Calculated properties

According to TASK on r2SCAN geometries, Ge-doped ZnO (P63mc, 6.25% of Zn sites substituted, 2.6×10²¹ cm⁻³) (periodic array of neutral dopants, undoped r2SCAN lattice, site symmetry m, no SOC) (remark: not checked against measurements) has a calculated ⟨E⟩ − Ev of the impurity band in the bandgap of 0.88 eV, a calculated lower edge of the in-gap impurity band relative to the VBM of 0.47 eV, a calculated in-gap impurity band maximum above the valence band edge of 0.97 eV, an in-gap impurity band (IB) occupancy of 100 %, a weight of the in-gap impurity states on the Ge site of 27 % and a contribution from the neighbours of Ge to the impurity band in the band gap of 51 %.